Computed values

rVV10 run on BiN2F5 in Immm (remark: without LO-TO splitting) finished: top optical phonon = 2323 cm-1
PET-OMat-S (machine-learned potential) run on Nb4Ta3TiSi4 in C2/m (remark: doubtful: the cell and its end members may not have kept one structure) finished: energy of mixing from NbTiSi and NbTaSi in the I4/mmm structure = -8.731 meV/atom